Simulation summary

According to DFT (LDA), the (001) surface of ε-Ti2N (space group P42/mnm) (7.5 Å film) (remark: doubtful: it includes the strain energy of another functional's geometry) has a specific surface energy of 3.18 J/m2.

In the lab, SiO2 (phase not stated) shows an electron affinity of 0.9 eV. According to HSE06@PBE, the (010) surface of SiO2 (space group Cc) (13.2 Å film) has an electron affinity (EA) of 4.40 eV.

According to optB88-vdW, a (010) slab of MnP-type PtSi (3.6 Å thick) (remark: doubtful: it includes the strain energy of another functional's geometry) has a specific surface energy of 1.18 J/m2.

At the DFT (PBEsol) level, a neutral vacancy on the P sublattice (V_P) (next to 1 Al and 3 Ga) in GaAlP₂ (space group P3m1) (36 atoms/cell) (remark: doubtful) shows a net spin magnetic moment per cell of 0.246 μB and a maximum local spin moment of 0.022 μB.

At the r2SCAN+SOC level, a neutral C interstitial defect (Cᵢ) in Nb₂MoN₃ (space group Cmcm) (36-atom cell, chemical potentials of the pure elements) (remark: doubtful: it includes the strain energy of another functional's geometry) shows a defect formation enthalpy ΔHf of 4.46 eV.

At the DFT (PBEsol) level, a neutral vacancy on the As sublattice (V_As) in rock-salt LaAs (space group Fm3̄m) (La-rich limit, 32-atom supercell) (remark: doubtful: it includes the strain energy of another functional's geometry) shows a defect formation enthalpy ΔHf of 0.14 eV.

According to MACE-MPA-0 (machine-learned potential), Bi₂O₂Te (space group I4/mmm) has a mean atomic volume of 20.6 A^3/atom.

At the PBE+D3 level, a (112̄0) slab of Ga₂AlP₂As (space group P3m1) (5.9 Å thick) shows an ionization energy of 5.28 eV.